Cs1 Hg2 Mo2 Nb1 Se4 Te2 [Cm, #8]
functional: HSE06
computed band gap: 1.09 eV

Mg2 S1 Se1 [P-4m2, #115]
functional: HSE06
computed band gap: 3.86 eV

Ga1 Rb1 Sb4 [Pnma, #62]
functional: HSE06
computed band gap: 0.87 eV

Bi2 O3 [C2/c, #15]
functional: r2SCANh
computed band gap: 3.50 eV
observed: Bi2 O3 (α, monoclinic, P21/c): band gap 2.85 eV

Al2 Ca3 Sb4 [Pnnm, #58]
functional: HSE06
computed band gap: 0.59 eV

HfO2 [Pbcn]
functional: HSE06
computed band gap: 6.42 eV
observed: HfO2 (phase not stated): band gap 5.65 eV (indirect)

O2 Si1 [I-42d, #122]
functional: HSE06
computed band gap: 7.73 eV
observed: O2 Si1 (amorphous, fused silica): band gap 9.0 eV (298 K)

Ga1 Ni3 Te2 [P63/mmc, #194]
functional: r2SCAN+rVV10
computed band gap: 0.00 eV

Mo1 Sc1 Tc3 Zr1 [R3m, #160]
functional: r2SCAN
computed band gap: 0.00 eV

B5 Th1 Y1 [Pc, #7]
functional: r2SCAN
computed band gap: 0.00 eV

Cd3 Cs2 Te4 [Ibam, #72]
functional: HSE06
computed band gap: 2.49 eV
observed: band gap 2.45 eV (single crystal, direct, undoped)

Ag1 Ga1 Si1 Te4 [I-4, #82]
functional: r2SCAN+rVV10
computed band gap: 1.54 eV